Relaxed structures from a DFT study of the reaction O-Mn(C5H5)* + HCOOH → O-Mn(O2CH)* + CpH (co-reactant's ligand exchange; following O-H* + MnCp2 → O-Mn(C5H5)* + CpH; the grafted Mn is bonded to one O and one OH of the surface) on α-cristobalite SiO2(101) with 4.9 single silanols per nm²

They can include metastable forms and reference structures, such as a clean host or a free molecule. Learned potentials proposed many of the starting structures, and made any amorphous part.

A slab (C6H22MnO66Si32, net moment 5 μB), relaxed in r2SCAN+rVV10 with the first 40 atoms held:
127
Lattice="12.8567 0 0 -2.0524 12.6918 0 0 0 25" pbc="T T F"
H 7.08 2.814 6
H 3.353 5.987 6
H -0.375 9.16 6
H 8.755 12.333 6
H 1.73 0.184 6.474
H 10.859 3.357 6.474
H 7.132 6.53 6.474
H 3.405 9.703 6.474
O 5.86 1.102 7.332
O 2.133 4.275 7.332
O 11.262 7.448 7.332
O 7.535 10.621 7.332
Si 6.589 2.542 7.355
Si 2.862 5.715 7.355
Si -0.866 8.888 7.355
Si 8.264 12.061 7.355
Si 2.254 0.295 7.843
O 9.267 0.518 7.774
Si 11.383 3.467 7.843
O 5.539 3.691 7.774
Si 7.656 6.64 7.843
O 1.812 6.864 7.774
Si 3.929 9.813 7.843
O 10.941 10.037 7.774
O 0 2.816 7.898
O 9.129 5.989 7.898
O 5.402 9.162 7.898
O 1.675 12.335 7.898
Si 5.232 0.017 8.345
O 2.383 1.84 8.29
Si 1.505 3.19 8.345
O 11.512 5.013 8.29
Si 10.634 6.363 8.345
O 7.785 8.186 8.29
Si 6.907 9.536 8.345
O 4.058 11.358 8.29
O 7.806 2.577 8.414
O 4.078 5.75 8.414
O 0.351 8.923 8.414
O 9.481 12.096 8.414
Si 9.099 1.72 8.844
O 10.407 2.668 8.867
Si 5.379 4.894 8.854
O 6.681 5.849 8.862
Si 1.649 8.065 8.859
O 2.954 9.018 8.863
Si 10.78 11.24 8.858
O -0.772 12.192 8.863
O 5.261 0.629 9.836
O 1.555 3.803 9.838
O 10.65 6.998 9.827
O 6.948 10.176 9.821
O 8.832 1.143 10.328
O 5.203 4.335 10.359
O 1.449 7.509 10.363
O 10.58 10.705 10.371
O 0.054 2.138 11.197
O 9.212 5.318 11.245
O 5.471 8.492 11.201
Si 6.259 9.905 11.244
Si 4.573 0.401 11.272
Si 0.874 3.535 11.274
Si 9.994 6.738 11.274
O 1.752 11.675 11.297
O 3.581 1.63 11.573
O -0.131 4.759 11.594
O 8.976 7.944 11.624
O 5.225 11.111 11.555
Si 9.363 1.327 11.842
Si 5.664 4.54 11.899
Si 1.909 7.71 11.907
Si 11.046 10.891 11.914
O 10.826 0.677 11.967
O 3.392 7.109 12.13
O -0.343 10.279 12.143
O 7.136 3.933 12.158
Si 12.331 1.133 12.334
O 9.495 2.881 12.251
O 5.766 6.105 12.297
O 2.008 9.263 12.321
O 5.748 0.427 12.406
O 1.995 3.494 12.444
Si 8.692 4.278 12.383
O 11.161 6.743 12.392
Si 4.935 7.485 12.364
O 7.398 9.927 12.389
O -1.725 12.449 12.361
Si 1.202 10.664 12.459
Si -0.378 5.87 12.748
Si 5.022 12.235 12.689
O 8.343 0.526 12.82
Si 3.375 2.707 12.773
O 4.606 3.752 12.828
O 0.88 6.881 12.845
Si 8.729 9.078 12.755
O 9.985 10.09 12.843
O 12.391 1.939 13.743
O 8.945 4.942 13.849
O 5.156 8.237 13.801
O 1.399 11.333 13.902
O -0.726 5.111 14.146
O 4.677 11.491 14.113
O 3.341 1.941 14.201
H -0.458 4.183 14.206
H 9.859 4.918 14.165
H 6.052 8.178 14.161
O 8.367 8.379 14.181
H 4.842 10.539 14.181
H 8.777 7.531 14.382
H 0.035 1.508 14.468
H 2.548 1.453 14.492
H 0.233 11.174 14.777
Mn 2.699 12.335 15.04
O 1.165 0.553 15.286
O -0.62 11.016 15.364
C -1.251 12.113 15.604
H 10.665 11.953 16.148
H 5.375 2.163 16.528
H 7.26 0.246 16.643
C 6.206 0.113 16.836
C 5.213 1.122 16.762
C 3.963 0.526 17.081
H 3.014 1.039 17.12
C 3.517 11.586 17.177
H 4.002 10.628 17.3
C 2.133 11.844 17.337
H 1.38 11.114 17.596

A slab (C6H22MnO66Si32, net moment 5 μB), relaxed in r2SCAN+rVV10 with the first 40 atoms held:
127
Lattice="12.8567 0 0 -2.0524 12.6918 0 0 0 25" pbc="T T F"
H 7.08 2.814 6
H 3.353 5.987 6
H -0.375 9.16 6
H 8.755 12.333 6
H 1.73 0.184 6.474
H 10.859 3.357 6.474
H 7.132 6.53 6.474
H 3.405 9.703 6.474
O 5.86 1.102 7.332
O 2.133 4.275 7.332
O 11.262 7.448 7.332
O 7.535 10.621 7.332
Si 6.589 2.542 7.355
Si 2.862 5.715 7.355
Si -0.866 8.888 7.355
Si 8.264 12.061 7.355
Si 2.254 0.294 7.843
O 9.266 0.518 7.774
Si 11.383 3.467 7.843
O 5.539 3.691 7.774
Si 7.656 6.64 7.843
O 1.812 6.864 7.774
Si 3.929 9.813 7.843
O 10.942 10.037 7.774
O 0 2.816 7.898
O 9.129 5.989 7.898
O 5.402 9.162 7.898
O 1.675 12.335 7.898
Si 5.232 0.017 8.345
O 2.383 1.84 8.29
Si 1.505 3.19 8.345
O 11.512 5.013 8.29
Si 10.634 6.363 8.345
O 7.785 8.186 8.29
Si 6.907 9.536 8.345
O 4.058 11.358 8.29
O 7.806 2.577 8.414
O 4.078 5.75 8.414
O 0.351 8.923 8.414
O 9.48 12.096 8.414
Si 9.102 1.722 8.841
Si 5.38 4.892 8.85
O 10.409 2.67 8.867
O 6.678 5.852 8.862
Si 1.649 8.062 8.853
O 2.952 9.019 8.864
Si 10.78 11.24 8.857
O -0.772 12.191 8.864
O 5.232 0.629 9.841
O 1.561 3.818 9.829
O 10.663 7.014 9.82
O 6.934 10.169 9.83
O 8.861 1.148 10.331
O 5.217 4.3 10.34
O 1.449 7.464 10.341
O 10.576 10.702 10.368
O 0.128 2.126 11.213
O 9.223 5.336 11.221
Si 4.579 0.405 11.301
Si 0.91 3.545 11.277
Si 10.011 6.749 11.266
O 5.455 8.531 11.252
Si 6.268 9.925 11.273
O 1.754 11.678 11.324
O -0.13 4.742 11.597
O 8.993 7.951 11.624
O 5.274 11.154 11.613
O 3.591 1.623 11.658
Si 9.429 1.359 11.827
Si 5.704 4.529 11.868
Si 1.938 7.657 11.874
Si 11.067 10.873 11.905
O 10.885 0.694 11.957
O 7.175 3.909 12.124
O 3.415 7.044 12.092
O -0.327 10.232 12.102
O 9.569 2.915 12.22
O 5.834 6.104 12.203
O 2.053 9.221 12.246
Si 12.396 1.121 12.341
O 5.776 0.422 12.403
O 2.043 3.554 12.427
Si 8.722 4.287 12.357
O 11.178 6.744 12.384
Si 4.951 7.445 12.356
O 7.422 9.931 12.408
Si 1.218 10.601 12.422
O -1.677 12.425 12.361
Si -0.366 5.863 12.742
Si 5.075 12.317 12.71
O 8.409 0.589 12.828
Si 3.404 2.753 12.82
O 4.648 3.788 12.824
O 0.902 6.864 12.834
Si 8.752 9.076 12.762
O 10.01 10.086 12.849
O 12.453 1.903 13.763
O 8.963 4.954 13.824
O 5.128 8.079 13.844
O 1.436 11.156 13.912
H 9.877 4.926 14.144
O -0.723 5.123 14.149
H -0.418 4.21 14.239
H 6.031 8.094 14.187
O 8.405 8.373 14.191
O 4.813 11.633 14.199
O 3.346 2.126 14.295
H 8.788 7.507 14.365
H 0.142 1.5 14.47
H 2.681 1.469 14.556
H 5.575 11.247 14.646
H 0.232 11.118 14.782
Mn 2.957 10.872 15.128
O 1.266 0.537 15.326
O -0.618 10.989 15.366
C -1.196 12.113 15.631
H 3.386 8.044 16.189
H 10.719 11.982 16.182
C 3.277 9.044 16.58
H 5.387 9.764 16.662
C 4.335 9.964 16.815
H 1.08 9.23 16.901
C 2.065 9.666 16.969
C 3.772 11.161 17.322
C 2.365 10.978 17.411
H 4.313 12.051 17.609
H 1.655 11.708 17.769

A slab (C5H20MnO64Si32, net moment 5 μB), relaxed in r2SCAN+rVV10 with the first 40 atoms held:
122
Lattice="12.8567 0 0 -2.0524 12.6918 0 0 0 25" pbc="T T F"
H 7.08 2.814 6
H 3.353 5.987 6
H -0.375 9.16 6
H 8.755 12.333 6
H 1.73 0.184 6.474
H 10.859 3.357 6.474
H 7.132 6.53 6.474
H 3.405 9.703 6.474
O 5.86 1.102 7.332
O 2.133 4.275 7.332
O 11.262 7.448 7.332
O 7.535 10.621 7.332
Si 6.589 2.542 7.355
Si 2.862 5.715 7.355
Si -0.866 8.888 7.355
Si 8.264 12.061 7.355
Si 2.254 0.294 7.843
O 9.266 0.518 7.774
Si 11.383 3.467 7.843
O 5.539 3.691 7.774
Si 7.656 6.64 7.843
O 1.812 6.864 7.774
Si 3.929 9.813 7.843
O 10.942 10.037 7.774
O 0 2.816 7.898
O 9.129 5.989 7.898
O 5.402 9.162 7.898
O 1.675 12.335 7.898
Si 5.232 0.017 8.345
O 2.383 1.84 8.29
Si 1.505 3.19 8.345
O 11.512 5.013 8.29
Si 10.634 6.363 8.345
O 7.785 8.186 8.29
Si 6.907 9.536 8.345
O 4.058 11.358 8.29
O 7.806 2.577 8.414
O 4.078 5.75 8.414
O 0.351 8.923 8.414
O 9.48 12.096 8.414
Si 9.106 1.721 8.849
O 10.407 2.677 8.864
Si 5.376 4.889 8.855
O 6.678 5.847 8.864
Si 1.651 8.068 8.859
O 2.957 9.018 8.862
Si 10.778 11.238 8.852
O -0.776 12.193 8.864
O 5.28 0.661 9.818
O 1.526 3.827 9.827
O 10.651 7.005 9.824
O 6.907 10.167 9.833
O 8.926 1.146 10.349
O 5.183 4.297 10.346
O 10.558 10.667 10.346
O 1.463 7.529 10.373
Si 4.558 0.395 11.23
O 0.047 2.186 11.245
O 9.154 5.37 11.232
O 1.73 11.672 11.167
Si 0.856 3.59 11.271
Si 9.965 6.773 11.259
O 5.462 8.522 11.289
Si 6.247 9.936 11.283
O 3.542 1.614 11.526
O -0.142 4.815 11.605
O 8.961 7.993 11.59
O 5.239 11.155 11.625
Si 9.4 1.386 11.878
Si 5.634 4.5 11.89
Si 1.91 7.753 11.918
Si 11.059 10.875 11.874
O 7.116 3.916 12.149
O -0.332 10.256 12.079
O 10.856 0.765 12.163
O 9.511 2.954 12.238
O 3.375 7.128 12.183
O -1.68 12.444 12.244
O 5.729 6.069 12.252
O 2.026 9.309 12.328
O 5.708 0.429 12.378
Si 12.41 1.133 12.382
O 2.01 3.576 12.406
Si 8.659 4.32 12.37
O 11.118 6.773 12.394
Si 4.932 7.463 12.408
O 7.414 9.977 12.405
Si 1.196 10.714 12.387
Si 3.326 2.683 12.725
Si -0.401 5.934 12.749
Si 8.738 9.108 12.746
Si 5.007 12.323 12.717
O 8.328 0.617 12.823
O 4.592 3.69 12.829
O 0.848 6.954 12.848
O 10.008 10.102 12.838
O -0.204 1.8 13.849
O 8.895 4.996 13.835
O 1.44 11.485 13.76
O 5.185 8.088 13.887
H 3.213 0.909 14.072
O 3.017 1.862 14.096
H 0.705 1.75 14.178
H 9.803 4.956 14.166
O -0.751 5.208 14.166
H 6.105 8.102 14.182
O 8.385 8.381 14.161
O 4.709 11.657 14.202
H -0.35 4.35 14.339
H 8.771 7.514 14.327
H 5.43 11.172 14.618
Mn 2.715 10.9 15.094
H 3.052 7.955 15.78
C 2.936 8.897 16.295
H 5.046 9.581 16.518
H 0.733 9.057 16.59
C 1.719 9.473 16.736
C 3.993 9.77 16.669
C 3.424 10.895 17.321
C 2.016 10.709 17.358
H 3.964 11.73 17.742
H 1.299 11.392 17.789

A slab (CH16MnO66Si32, net moment 5 μB), relaxed in r2SCAN+rVV10 with the first 40 atoms held:
116
Lattice="12.8567 0 0 -2.0524 12.6918 0 0 0 25" pbc="T T F"
H 7.08 2.814 6
H 3.353 5.987 6
H -0.375 9.16 6
H 8.755 12.333 6
H 1.73 0.184 6.474
H 10.859 3.357 6.474
H 7.132 6.53 6.474
H 3.405 9.703 6.474
O 5.86 1.102 7.332
O 2.133 4.275 7.332
O 11.262 7.448 7.332
O 7.535 10.621 7.332
Si 6.589 2.542 7.355
Si 2.862 5.715 7.355
Si -0.866 8.888 7.355
Si 8.264 12.061 7.355
Si 2.254 0.294 7.843
O 9.266 0.518 7.774
Si 11.383 3.467 7.843
O 5.539 3.691 7.774
Si 7.656 6.64 7.843
O 1.812 6.864 7.774
Si 3.929 9.813 7.843
O 10.942 10.037 7.774
O 0 2.816 7.898
O 9.129 5.989 7.898
O 5.402 9.162 7.898
O 1.675 12.335 7.898
Si 5.232 0.017 8.345
O 2.383 1.84 8.29
Si 1.505 3.19 8.345
O 11.512 5.013 8.29
Si 10.634 6.363 8.345
O 7.785 8.186 8.29
Si 6.907 9.536 8.345
O 4.058 11.358 8.29
O 7.806 2.577 8.414
O 4.078 5.75 8.414
O 0.351 8.923 8.414
O 9.48 12.096 8.414
Si 9.109 1.721 8.849
O 10.408 2.678 8.865
Si 5.379 4.894 8.852
O 6.68 5.85 8.863
Si 1.65 8.063 8.853
O 2.952 9.02 8.862
Si 10.777 11.236 8.853
O -0.776 12.192 8.864
O 5.225 0.633 9.848
O 1.52 3.834 9.82
O 10.657 7.014 9.819
O 6.944 10.18 9.822
O 1.466 7.463 10.34
O 10.549 10.657 10.341
O 8.935 1.147 10.351
O 5.204 4.325 10.354
O 0.077 2.167 11.248
O 9.191 5.363 11.23
O 5.438 8.545 11.22
Si 4.536 0.416 11.296
Si 0.849 3.592 11.262
Si 9.981 6.776 11.258
Si 6.258 9.936 11.251
O 1.677 11.714 11.292
O -0.179 4.796 11.589
O 8.96 7.983 11.589
O 5.258 11.168 11.571
O 3.589 1.667 11.668
Si 9.421 1.382 11.878
Si 5.678 4.565 11.885
Si 1.928 7.705 11.876
Si 11.056 10.848 11.869
O 3.402 7.095 12.141
O -0.351 10.189 12.063
O 10.877 0.76 12.16
O 9.525 2.947 12.245
O 7.143 3.945 12.152
O 5.805 6.138 12.235
O 2.043 9.27 12.213
O -1.664 12.416 12.237
O 5.716 0.395 12.433
Si 12.438 1.111 12.382
O 2.007 3.631 12.385
Si 8.692 4.323 12.375
O 11.136 6.789 12.39
Si 4.943 7.495 12.362
O 7.393 9.951 12.403
Si 1.173 10.629 12.418
Si -0.397 5.924 12.735
Si 8.728 9.094 12.746
Si 5.042 12.298 12.693
O 8.341 0.611 12.818
Si 3.346 2.82 12.793
O 4.618 3.818 12.844
O 0.878 6.912 12.823
O 9.987 10.098 12.835
O 8.938 5 13.837
O 5.187 8.191 13.821
O -0.172 1.771 13.85
O 1.364 11.214 13.875
H 0.729 1.715 14.196
O 3.005 2.207 14.247
H 9.85 4.965 14.159
O -0.755 5.206 14.155
H 6.088 8.106 14.162
O 8.372 8.363 14.158
O 4.766 11.547 14.151
H 8.771 7.503 14.329
H 5.226 10.711 14.307
H -0.319 4.371 14.354
H 3.728 1.959 14.85
Mn 2.753 11.802 14.991
O 5.028 1.145 15.722
C 5.352 0.631 16.834
O 3.355 12.074 16.981
H 5.591 1.287 17.681
